1. Fe2AlGe (space group Pm-3m), neutral He interstitial defect (He_{i}), 32-atom host supercell, chemical potentials taken from the elemental phases: DFT (r2SCAN) defect formation enthalpy ΔHf 4.66 eV
2. BaSrIrGa (space group R3m): DFT-PBEsol (remark: without LO-TO splitting) maximum zone-center phonon frequency (no LO-TO splitting) 209 cm-1
3. MgPb2I6 (space group C2/m), 2D form, layer count 1: HSE06+D3 average nearest-neighbor distance ⟨dNN⟩ 3.060 Å, geometric thickness (center to center of the outermost atoms) 3.862 Å, a 4.424 Å, lattice parameter b 23.46 Å
4. CsK2At3 (space group P-3m1), (10-10)-oriented surface, slab thickness = 18.1 Å: DFT (LDA) VBM depth below vacuum 4.61 eV
5. Sr2MgIn7 (space group P-4m2), Zn replacing In (ZnIn) (site 2 of 5), substituted fraction x = 1/28: DFT-PBEsol substitution energy 0.03 eV
6. Ca3MgO4 (space group Pmmm), Au replacing Mg (AuMg), substituted fraction x = 1/4: BLYP+U cell spin magnetic moment 0.999 μ_B, maximum local spin moment 0.435 μ_B
7. Sc5TiRu6 (space group Cmmm): DFT (r2SCAN) D(E) averaged from about 0.4 eV below to about 0.4 eV above EF 0.764 states/eV per atom
8. Sc2CoP (space group Amm2): DFT (r2SCAN) bulk modulus K 116 GPa
9. Nb3Al2C (space group P4132), Co replacing Nb (CoNb), substituted fraction x = 1/12: DFT (r2SCAN) a 7.043 Å, mean distance between the dopant and its 2 nearest neighbours 2.027 Å, per-atom volume change ΔV/V0 -2.210 %
10. KNa2P (space group Pmmn), (100)-oriented surface, slab thickness = 19.6 Å: HSE12 theoretical smallest valence-to-conduction band gap at the same k-point 0.986 eV
11. NbRhCo4 (space group F-43m), Cu replacing Co (CuCo), substituted fraction x = 1/16: DFT (LDA) D(E) averaged from about 0.4 eV below to about 0.4 eV above EF 1.436 states/eV per atom, spin polarization near the Fermi level -45.49 %, cell spin magnetic moment 19.17 μ_B, maximum local spin moment 1.248 μ_B
12. ordered Mg0.25Cd0.25Zn0.5O (space group I-4), Ge replacing Cd (GeCd), substituted fraction x = 1/5: DFT (r2SCAN) a 4.670 Å, unit cell dimension c 9.370 Å, mean distance between the dopant and its 4 nearest neighbours 1.819 Å, per-atom volume change ΔV/V0 -0.145 %
13. PtAgF4 (space group Fmmm), Co substituting for Pt, 1 in 4: DFT (r2SCAN) (remark: doubtful: it includes the strain energy of another functional's geometry) substitution energy -2.55 eV
14. Re2SSeTe2 (space group P-1), sheet, 2 layers: optB88-vdW average electron effective mass 1.66 mₑ
15. Ti3Ga (space group Pm-3m), (111)-oriented surface, slab thickness = 13.7 Å: r2SCAN+SOC γ_surf 2.01 J m⁻²
16. InSeO3F (space group P21/m), (100) surface, 8.4 Å film: DFT-PBEsol VBM depth below vacuum 7.61 eV
17. LaIrSbO (space group P4/nmm), (101)-oriented surface, slab thickness = 7.6 Å: DFT (LDA) D(E) averaged from about 0.2 eV below to about 0.2 eV above EF 0.227 states/eV per atom
18. MgHfNiZn (space group F-43m), Cd replacing Mg (CdMg), substituted fraction x = 1/8: hybrid DFT (HSE06) D(E) averaged from about 0.4 eV below to about 0.4 eV above EF 0.408 states/eV per atom
19. Mg3Sc4Al (space group P4/mmm), (110)-oriented surface, slab thickness = 4.9 Å: vdW-DF2 (remark: doubtful) D(E) averaged from about 0.2 eV below to about 0.2 eV above EF 1.493 states/eV per atom
20. PuGe3 (space group P4/mmm), La replacing Pu (LaPu), substituted fraction x = 1/8: DFT-PBEsol a 4.215 Å, unit cell dimension c 4.172 Å, mean distance between the dopant and its 12 nearest neighbours 3.029 Å, per-atom volume change ΔV/V0 1.962 %
21. HfZn3Ga3 (space group R-3m): SevenNet-0 (machine-learned potential) ΔEf -0.16 eV per atom
22. AlB2-type zirconium diboride, Zn replacing Zr (ZnZr), substituted fraction x = 1/8: DFT (LDA) substitution energy 5.09 eV
23. SrAuAg2 (space group R3m), Pd replacing Ag (PdAg) (10-fold site), substituted fraction x = 1/16: DFT-PBEsol substitution energy -0.30 eV
24. YAl (space group Cmcm), (001) surface, 8.8 Å film: DFT (LDA) (remark: doubtful: it includes the strain energy of another functional's geometry) γ_surf 1.31 J m⁻²
25. TiRh8 (space group I4/mmm): DFT-PBEsol lowest zone-center optical phonon frequency (negative if imaginary) 141.9 cm-1
26. MgYNiCu (space group F-43m): DFT-PBEsol bulk modulus K 85 GPa
27. YRu4P2 (space group P42/mnm), (001)-oriented surface, slab thickness = 3.7 Å: DFT (r2SCAN) theoretical energy band gap 0.00 eV
28. BaPd6Si4 (space group P-6m2), neutral Si vacancy (VSi) (9-fold site), 33-atom host supercell, chemical potentials taken from the elemental phases: hybrid DFT (HSE06) (remark: doubtful: it includes the strain energy of another functional's geometry) defect formation enthalpy ΔHf 1.80 eV
29. Na2HOBr (space group P21/m), (010) surface, 3.7 Å film: hybrid DFT (HSE06) γ_surf 0.23 J m⁻²
30. Fe2Pd3Au (space group P4/mmm), (110)-oriented surface, slab thickness = 5.8 Å: hybrid DFT (HSE06) maximum local spin moment 3.563 μ_B
31. V2CoNi2Si4 (space group P3m1), (11-20)-oriented surface, slab thickness = 7.5 Å: DFT-PBEsol net magnetization 0.32 μ_B/atom
32. anatase TiO2 (space group I41/amd), (110) surface, 4.0 Å film: hybrid DFT (HSE06) electron affinity χ 3.58 eV; vs measured: TiO2 (anatase, I41/amd): electron affinity 4.1 eV (conduction band minimum relative to vacuum)